Calculated properties

Calculations on an O atom (bonded to 1 In, 2 Ga and 1 Zn; to 1 In, 1 Ga and 1 Zn without the defect; 2.77 Å from the defect) at interstitial H (charge -1; as a hydroxyl; nearest metals Zn at 2.5 Å, Zn at 2.6 Å, Ga at 2.7 Å, Zn at 2.8 Å and Ga at 3.2 Å) in amorphous InGaZnO4 (cooled at 3 K/ps) with r2SCAN (remark: such values missed their lab check; a learned potential made the glass; metals trap two of the electrons, and in HSE06 such forms are almost never as stable as charge +1; includes a lasting rearrangement of the glass) yield a quadrupole coupling C_Q of ¹⁷O of -2.38 MHz and a field-gradient asymmetry η of 0.64.